Calculations on the reaction Co(CH2CHCH)* → Co* + CH2CHCH* on Co/Si-terminated CoSi2(110) with harmonic transition-state theory on RPBE//rev-vdW-DF2 (remark: the barrier may be far too high, as the top wasn't joined to the reactant; no saddle, as the path falls straight to the products) yield a log10 of the forward rate constant in s⁻¹ at 200 °C of 10.0, a log10 of the forward rate constant in s⁻¹ at 300 °C of 10.6, a log10 of the forward rate constant in s⁻¹ at 400 °C of 10.9 and a common logarithm of the rate constant of the back reaction in s⁻¹ per site, at 300 °C and unit coverages of 3.5.
With harmonic transition-state theory on rev-vdW-DF2, we obtain for Pt–ring bond cleavage in Pt(cyclo[CH2CH2CHCHCH2CHCHCH])(CH3)2* on Pt(111) to give adsorbed Pt(CH3)2 and adsorbed cyclo[CH2CH2CHCHCH2CHCHCH] (remark: this method missed its lab check on barriers; an adsorbate's ring lies on the surface, and has nearly left its metal) a log10 of the forward rate constant in s⁻¹ at 200 °C of 7.3, a log10 of the forward rate constant in s⁻¹ at 300 °C of 8.4 and a log10 of the forward rate constant in s⁻¹ at 400 °C of 9.2.
Calculations on bond cleavage in adsorbed PH3 yielding PH2* + H* on the Mo/Si termination of tetragonal MoSi2(110) with harmonic transition-state theory on r2SCAN+rVV10//rev-vdW-DF2 (remark: the same calculation in rev-vdW-DF2 missed its lab check on barriers) yield a log10 of the forward rate constant in s⁻¹ at 200 °C of 3.6, a log10 of the forward rate constant in s⁻¹ at 300 °C of 5.1, a log10 of the forward rate constant in s⁻¹ at 400 °C of 6.1, a common logarithm of the rate constant of the back reaction in s⁻¹ per site, at 300 °C and unit coverages of 6.2 and a log₁₀ of the surface reaction probability per collision from the gas phase at 300 °C of 0.0.
Calculations on the reaction CH3CH2I* → CH3CHI* + H* on Ir(111) precovered with 1.9 hfac per nm² (1.61 nm² cell, hfac: hexafluoroacetylacetonate) with harmonic transition-state theory on optB88-vdW//rev-vdW-DF2 (remark: the same calculation in rev-vdW-DF2 missed its lab check on clean surfaces' barriers) yield a log10 of the forward rate constant in s⁻¹ at 200 °C of 3.7, a log10 of the forward rate constant in s⁻¹ at 300 °C of 5.2, a log10 of the forward rate constant in s⁻¹ at 400 °C of 6.2 and a common logarithm of the rate constant of the back reaction in s⁻¹ per site, at 300 °C and unit coverages of 7.6.
With harmonic transition-state theory on rev-vdW-DF2, we obtain for the reaction Ru(EtCp)2* → Ru(EtCp)* + (EtCp)* on Ru(10-15) precovered with 1.2 (EtCp) per nm² (cell cross-section 1.69 nm^2) (remark: this method missed its lab check on clean surfaces' barriers; an adsorbate's ring lies on the surface, and has nearly left its metal; an adsorbed state may be short-lived; the barrier may be far too high, as the path may not begin at the reactant's lowest pose; may be too fast, as any rise to the separated fragments isn't counted) a log10 of the forward rate constant in s⁻¹ at 200 °C of 8.6, a log10 of the forward rate constant in s⁻¹ at 300 °C of 9.3 and a log10 of the forward rate constant in s⁻¹ at 400 °C of 9.8.
With harmonic transition-state theory on rev-vdW-DF2, we obtain for the reaction Al(CH3)2* + RuCl4* → Al(CH3)2Cl* + RuCl3* on Al/Ru-terminated RuAl(110) (remark: this method missed its lab check on barriers) a log10(kf/s⁻¹) at 200 °C, per site at unit coverages of 6.6, a log10(kf/s⁻¹) at 300 °C, per site at unit coverages of 7.7, a log10(kf/s⁻¹) at 400 °C, per site at unit coverages of 8.4 and a common logarithm of the rate constant of the back reaction in s⁻¹ per site, at 300 °C and unit coverages of 10.7.
Calculations on the surface reaction CH3CH2I_ads → C2H5_ads + I_ads on Mo(110) with 1.8 × 10¹⁴ cm⁻² of preadsorbed CH2CHCHCH2 (cell cross-section 1.12 nm^2) with harmonic transition-state theory on r2SCAN+rVV10//rev-vdW-DF2 (remark: the same calculation in rev-vdW-DF2 missed its lab check on clean surfaces' barriers; the layer has a lower arrangement that the search missed; the saddle is mainly another motion than the bond's breaking; further bonds break past the saddle) yield a log10 of the forward rate constant in s⁻¹ at 200 °C of 11.3, a log10 of the forward rate constant in s⁻¹ at 300 °C of 11.5, a log10 of the forward rate constant in s⁻¹ at 400 °C of 11.7 and a common logarithm of the rate constant of the back reaction in s⁻¹ per site, at 300 °C and unit coverages of -8.7.
Calculations on the reaction SiHC(CH3)(NCH3)2* → Me-amd* + SiH* on Ni/Si-terminated NiSi(010) (axes b < a < c) (Me-amd: N,N'-dimethylacetamidinate) with harmonic transition-state theory on r2SCAN+rVV10//rev-vdW-DF2 (remark: the same calculation in rev-vdW-DF2 missed its lab check on barriers) yield a log10 of the forward rate constant in s⁻¹ at 200 °C of 9.1, a log10 of the forward rate constant in s⁻¹ at 300 °C of 9.8, a log10 of the forward rate constant in s⁻¹ at 400 °C of 10.3 and a common logarithm of the rate constant of the back reaction in s⁻¹ per site, at 300 °C and unit coverages of -0.3.
Calculations on the reaction C2H6* → 2 CH3* on Al-terminated D023-ZrAl3(110) with harmonic transition-state theory on r2SCAN+rVV10//rev-vdW-DF2 (remark: the same calculation in rev-vdW-DF2 missed its lab check on barriers) yield a log10 of the forward rate constant in s⁻¹ at 200 °C of -16.2, a log10 of the forward rate constant in s⁻¹ at 300 °C of -11.3, a log10 of the forward rate constant in s⁻¹ at 400 °C of -7.9, a common logarithm of the rate constant of the back reaction in s⁻¹ per site, at 300 °C and unit coverages of -11.8 and a log₁₀ of the surface reaction probability per collision from the gas phase at 300 °C of -23.3.
With harmonic transition-state theory on RPBE//rev-vdW-DF2, we obtain for the reaction Zr(cyclo[C(CH2)CHCHCHCH])* → Zr* + cyclo[C(CH2)CHCHCHCH]* on Si-terminated ZrSi2(021) (axes c < a < b) (remark: a much lower path may exist) a log10 of the forward rate constant in s⁻¹ at 200 °C of -14.8, a log10 of the forward rate constant in s⁻¹ at 300 °C of -9.9, a log10 of the forward rate constant in s⁻¹ at 400 °C of -6.5 and a common logarithm of the rate constant of the back reaction in s⁻¹ per site, at 300 °C and unit coverages of 5.2.
Calculations on the reaction Rh(CH2CHCHCH2)(Cp)* → Rh(CH2CHCHCH)(Cp)* + H* on Rh(111) precovered with 10.2 O per nm² (cell cross-section 1.57 nm^2) with harmonic transition-state theory on optB88-vdW//rev-vdW-DF2 (remark: the same calculation in rev-vdW-DF2 missed its lab check on clean surfaces' barriers; an adsorbate's ring lies on the surface, and has nearly left its metal; may be too fast, as any rise to the separated fragments isn't counted) yield a log10 of the forward rate constant in s⁻¹ at 200 °C of 0.9, a log10 of the forward rate constant in s⁻¹ at 300 °C of 3.3 and a log10 of the forward rate constant in s⁻¹ at 400 °C of 5.0.
Calculations on the dissociation Si3H8* → SiH3SiHSiH3* + H* on the mixed Ru/Si-terminated RuSi(110) surface (CsCl structure) precovered with 2.1 tmm per nm² (0.97 nm² cell, tmm: trimethylenemethane) with harmonic transition-state theory on RPBE//rev-vdW-DF2 (remark: an adsorbate has partly split; it may split as it lands; the barrier may be far too high, as the path may not begin at the reactant's lowest pose) yield a log10 of the forward rate constant in s⁻¹ at 200 °C of 5.5, a log10 of the forward rate constant in s⁻¹ at 300 °C of 7.2 and a log10 of the forward rate constant in s⁻¹ at 400 °C of 8.4.